Computed values

The band of the rock of SiH3 bonded to C (the higher in wavenumber of 2 such; 2 modes per cell) at the reacting site after the step SiH4(g) → SiH3* + H* (at the two atoms of one dimer (bare Si and bare C)) on Si(001)-2×1 surface without adsorbates (2.4 nm² supercell) was studied in r²SCAN+rVV10 (remark: the structure has an imaginary mode, so may not be a minimum; the product may have lower forms), where its intensity-weighted band centre (harmonic) equals 703 cm⁻¹ and its vibrational wavenumber in the harmonic approximation with hydrogen exchanged for deuterium equals 622 cm⁻¹.
The band of the bend of OH bonded to two Zn (the 2nd highest in wavenumber of 3 such; one mode per cell) on amorphous InGaZnO4 slab bearing 6.9 OH per square nanometer of surface (1.2 nm² supercell) was studied in r²SCAN+rVV10 (remark: such values missed their lab check in r2SCAN+rVV10; one small patch, and a learned potential made the glass), where its ω_harm equals 717 cm⁻¹ and its vibrational wavenumber in the harmonic approximation with hydrogen exchanged for deuterium equals 546 cm⁻¹.